compound, space group, system, theory, remark, result
monoclinic IrBr3 (iridium tribromide), "C2/m, no. 12", -, rev-vdW-DF2, has imaginary modes, "maximum phonon frequency without LO-TO splitting 225 cm-1; zero-point energy 0.027 eV/atom; vibrational entropy S_vib(298 K), per mol f.u. 152.2 J/(mol K)"
tetragonal Ti2N (dititanium nitride), "P42/mnm, no. 136", "molybdenum diffusion via vacancies, on the Ti sublattice, in a pair with one Ti vacancy", RPBE on r2SCAN geometries, the same calculation in r2SCAN missed its lab check, extrinsic diffusion activation energy (fixed vacancy concentration) 2.84 eV
amorphous SiO2 surface bearing 4.1 OH groups per nm², -, "reaction [C4H7O2]* + HfCl4 → Cl* + [C4H7O2]HfCl3 at a full inhibitor layer of butanoic acid (bound by nPrCOOH + OH* → C4H7O2* + H2O; 3.4 per nm²), lateral cell area: 1.45 nm²", optB88-vdW//r2SCAN+rVV10, not checked against measurements; an unconfirmed saddle; one patch of a glass that a learned potential made; the slab has a lower form, transition-state energy relative to the separated reactants -0.17 eV; activation barrier relative to the adsorbed state 1.50 eV
"Li-Sc codoped zincblende ZnO with 25% and 25% of the cations replaced, respectively", -, "unstressed, disorder represented by a single Zn24Li12Sc12O48 quasirandom cell", r²SCAN, not checked against measurements, total energy difference with respect to the wurtzite phase 62.6 meV per formula unit
interstitial H near the a-SiO2/a-InGaZnO4 interface, -, "d = 0.6 Å from interface 2 into a-SiO2, bonding: 1 O (q = +1), 1 Si (q = -1)", HSE, one site in one model, "net spin moment, q = +1 0.00 μB; d(H–O), shortest bond of the H atom, q = +1 0.971 Å; q_IAO(H), charge state +1 0.42 e"
gas-phase reaction Al(CH3CH(CH3)O)(CH3)2 → Al(CH3)2 + CH3CH(CH3)O, -, -, ωB97M-V//PBE0-D3(BJ), not checked against measurements, "heat of reaction, ΔH, at 298 K 497.2 kJ/mol"
CH3-terminated Si(111) (one CH3 per surface Si atom), -, surface Si atom (bonded to 4 Si; 2.7 Å below the surface's top heavy atom; one of 9 alike), r2SCAN+rVV10, -, shortest Si-Si bond distance 2.35 Å; d_max(Si–Si) 2.36 Å
scission of surface-bound CH3CH into surface-bound CH3 and CH on W(110), -, -, optB88-vdW//rev-vdW-DF2, the same calculation in rev-vdW-DF2 missed its lab check, transition-state energy relative to the adsorbed reactant 0.87 eV
substitutional aluminum at the Hf site in the 180° polarization domain wall lying on (100) in Pca2_1 HfO2, -, "with the tetragonal pattern reversed and the polar layers in register, charge -1, defect at (0, 0, 0) of the non-polar parent's cell, one defect per 51 Å² of wall, wall moving with oxygen crossing the cation plane", HSE06 on r2SCAN+rVV10 geometries, not checked against measurements, "domain-wall motion barrier without the defect, for the same wall area 0.097 eV"
InAl7N8, Cm, "Ag on In's site, an ordered alloy", r2SCAN with HSE06 band edges + a polaron self-interaction correction, -, "E_ZPL (electron capture, initial charge -1) 1.72 eV; relaxation energy for electron capture in charge state -1 0.52 eV; mean phonon energy ħω for electron capture at q = -1 82 meV; lower-bound Huang-Rhys factor for capture of an electron by the defect with charge -1 6.3; classical ΔE_b for nonradiative electron capture at charge -1 0.69 eV; PL band width W(300 K) for electron capture by the -1 state 0.51 eV"
P substituting for one Ti atom 4.2 Å beneath the Si-terminated (021) surface of C49-TiSi2, -, "axes a < c < b, P relaxes off the site", r2SCAN+rVV10 on rescaled rev-vdW-DF2 geometries, the same calculation in rev-vdW-DF2 missed its lab check on pure metals; the real surface would probably be partly covered by its own adatoms, ΔE for host + PH3(g) → host with P in place of one Ti + 3/2 H2(g) + Ti(s) 4.34 eV
bimolecular gas-phase insertion step SiCl2 + WCl5 → W(SiCl3)Cl4, -, -, ωB97X-D3(BJ), -, length of the reacting W–Cl bond in the first reactant 2.30 Å; Mayer bond order of the reacting W-Cl bond in the first reactant 1.10; Hirshfeld partial charge on the W atom of the first reactant 0.51 e
2H-aluminium nitride, -, "antisite aluminum on the nitrogen sublattice (Al_{N}), charge +3, spin 1/2, about C1 symmetry, nucleus: Al with 4 N at 1.84 to 1.90 Å, 4.57 Å from the atom with the most spin", DD-PBE0 on HSE06 geometries, this charge is never the stable one; the isotropic part lacks core polarization, ²⁷Al Fermi contact coupling A_iso 17.1 MHz; ²⁷Al dipolar hyperfine coupling b (A_∥ = a_iso + 2b) 1.42 MHz
cubic Cu (copper), "Fm-3m, no. 225", "substitutional chlorine atom (Cl_{Cu}), supercell with 108 lattice sites", r²SCAN, -, max. elastic dipole eigenvalue P_max 9 eV
aqueous [Ta(C7H3NO4)(OH)3(H2O)], -, "pentagonal bipyramidal, singlet, ligand bound by 2 carboxyl O and 1 ring N; ligand, in any protonation state: dipicolinate", ωB97M-V/SMD//B3LYP-D4 with no outer waters, -, IAO charge on Ta 1.95 e; intrinsic atomic orbital charge on the dipicolinate ligand -1.01 e; ⟨q_IAO⟩ of the OH ligands -0.39 e; OH2 ligand group charge from intrinsic atomic orbital analysis 0.22 e; most positive H atomic charge (IAO) 0.448 e
amorphous In-Ga-Zn oxide (In:Ga:Zn = 2:1:2), -, "O atom (bonded to 1 In, 1 Ga and 2 Zn; 3.54 Å from the defect) at interstitial H (charge -1; as H on metal; nearest metals Zn at 1.8 Å, In at 1.9 Å, Zn at 2.4 Å, In at 3.3 Å and Zn at 3.4 Å)", LAK on r2SCAN geometries, such values missed their lab check; a learned potential made the glass; usually not the lowest form at this charge, ¹⁷O quadrupolar coupling constant C_Q -2.01 MHz